Computed values

PBEsol ΔSCF on r2SCAN+rVV10 geometries run on bare Rh(111) slab, Cl atom (bonded to 3 Rh of the surface; one of 2 alike) of reacted Si2Cl6 (split into 2 × Cl2Si (on Rh) and 2 × Cl (on Rh)), adsorbate coverage of 1.01 per nm² (remark: its lab check passed, but had no case like this; other products may be lower) finished: binding energy Eb of the chlorine 2p3/2 level with respect to the Fermi energy after calibration to one experimental line = 198.62 eV
RPBE ΔSCF on r2SCAN+rVV10 geometries run on Ir(111) with one fcc-bound O atom per four top-layer Ir atoms (2×2 periodicity), Cl atom (bonded to Si, and to Ir of the surface) of intact adsorbed SiMe3Cl, adsorbate coverage of 0.98 per nm² (remark: its lab check passed, but had no case like this; at best metastable, as a reacted form is lower) finished: binding energy Eb of the chlorine 2p3/2 level with respect to the Fermi energy after calibration to one experimental line = 199.24 eV
PBEsol ΔSCF on r2SCAN+rVV10 geometries run on hydroxylated α-Al2O3(0001), with 15.3 bridging OH per nm², Cl atom (in Cl3HMoO; bonded to Mo; one of 3 alike) of the adsorbed product of the step O-MoCl4* + H2O → O-MoCl3(OH)* + HCl (earlier: MoCl5 binds at O-H and loses Cl as HCl), coverage 0.73 per nm² (remark: its lab check passed, but had no case like this; the product may have lower forms) finished: Cl 2p3/2 BE (vs. E_vac of the adsorbate-free surface, one-point calibration to experiment) = 202.81 eV
r2SCAN ΔSCF on r2SCAN+rVV10 geometries run on clean amorphous InGaZnO4, Cl atom (bonded to Zn, and to Zn of the surface) of intact adsorbed ZnCl2, adsorbate coverage of 0.86 per nm² (remark: its lab check passed, but had no case like this; one small patch, and a learned potential made the glass) finished: Cl 2p3/2 BE (vs. E_vac of the adsorbate-free surface, one-point calibration to experiment) = 205.11 eV